## orthorhombic Sn3SiO8 (Cmmm)
PBE+D3(BJ) results
remark: doubtful: it includes the strain energy of another functional's geometry
ΔE vs. Immm order: -15.09 meV per atom

## orthorhombic GeSi3O8 (Pmm2)
DFT-PBEsol results
ΔE vs. Immm order: 3.186 meV per atom